Mg$_2$Pt$_2$TlHgSi$_2$ (space group P3m1), (0001) plane strained biaxially by +1.6% / DFT-PBE / cell parameter a: 4.273 Å / unit-cell edge length c: 21.45 Å / density ρ: 8.814 g/cm3 / avg. NN distance r$_{NN}$: 2.696 Å / shortest bond length from Tl to its first coordination sphere: 3.190 Å / longest Tl bond length in the first coordination shell: 3.811 Å
Co$_3$Pd (space group P$\bar{3}$m1), -3% axial strain in the [0001] direction / DFT-PBEsol / cell parameter a: 2.582 Å / unit-cell edge length c: 31.70 Å / density ρ: 10.28 g/cm3 / avg. NN distance r$_{NN}$: 2.450 Å / shortest bond length from Co to its first coordination sphere: 2.379 Å / longest Co bond length in the first coordination shell: 2.582 Å
Ca$_3$Ni$_2$O$_5$ (space group Cm) / PBE+U / cell parameter a: 20.71 Å / lattice constant b: 3.780 Å / unit-cell edge length c: 3.267 Å / β angle of the conventional unit cell: 98.20 deg
ZrWSn$_2$S$_4$ (space group P$\bar{6}$m2), (0001) plane strained biaxially by +0.75% / rev-vdW-DF2 / cell parameter a: 3.369 Å / unit-cell edge length c: 18.19 Å / density ρ: 5.951 g/cm3 / avg. NN distance r$_{NN}$: 2.531 Å / shortest bond length from Zr to its first coordination sphere: 2.554 Å / longest Zr bond length in the first coordination shell: 2.554 Å
Mg$_3$Zn$_3$W$_2$N$_8$ (space group Pm), (001) plane strained biaxially by -1.5% / DFT-PBEsol / cell parameter a: 5.188 Å / lattice constant b: 6.523 Å / unit-cell edge length c: 5.804 Å / density ρ: 6.330 g/cm3 / avg. NN distance r$_{NN}$: 1.930 Å / shortest bond length from Mg to its first coordination sphere: 2.040 Å
KFe$_{11}$O$_{17}$ (space group R3m) / PBE+U / cell parameter a: 6.004 Å / unit-cell edge length c: 36.31 Å
wurtzite InAs (space group P6$_3$mc) / DFT-PBEsol / cell parameter a: 4.298 Å / unit-cell edge length c: 7.062 Å / density ρ: 5.576 g/cm3 / avg. NN distance r$_{NN}$: 2.636 Å; vs expt.: a = 4.274 Å (wurtzite); InAs (cubic, F-43m): density 5.67 g/cm³ (298 K)
MnRuCo$_2$Pt$_2$Ni$_2$ (space group P4/mmm), (001) plane strained biaxially by -3.6% / DFT-PBE / cell parameter a: 3.644 Å / unit-cell edge length c: 15.06 Å / density ρ: 12.98 g/cm3 / avg. NN distance r$_{NN}$: 2.527 Å / shortest bond length from Ru to its first coordination sphere: 2.474 Å / longest Ru bond length in the first coordination shell: 2.760 Å